potassium indium telluride (KInTe2) in I4/mcm, No. 140, (101) surface plane, 5.7 Å thick
functional: HSE06@PBE
electron affinity: 2.43 eV

hafnium tin oxide (HfSnO4) in I4_1/amd, No. 141, (110) surface plane, 9.6 Å thick
functional: PBE
electron affinity: 5.24 eV